HSE06 with spin–orbit coupling predicts that InCdAgSe3 (space group Cm) has an intrinsic thermopower at 600 K with a scattering rate proportional to the density of states of -573 μV K⁻¹ and an intrinsic thermopower at 900 K with a scattering rate proportional to the density of states of -375 μV K⁻¹.
r2SCAN with spin–orbit coupling predicts that Cu2ZrTe3 (space group C2/m) (remark: The undoped crystal's own electrons and holes change the coefficient by 10 μV/K or more up to 10¹⁹ per cm³ at 300 K, up to 10²⁰ at 600 K and up to 10²⁰ at 900 K, and the second set's often at heavier doping and lower temperature too. Those values, of which some even have their sign reversed, hang on the overlap, and on giving electrons and holes the same relaxation time. r2SCAN can close a real gap. HSE06 gives these bands a gap of 0.19 eV) has an intrinsic thermopower at room temperature with a scattering rate proportional to the density of states of 65 μV K⁻¹, an intrinsic thermopower at 600 K with a scattering rate proportional to the density of states of 43 μV K⁻¹ and an intrinsic thermopower at 900 K with a scattering rate proportional to the density of states of 26 μV K⁻¹.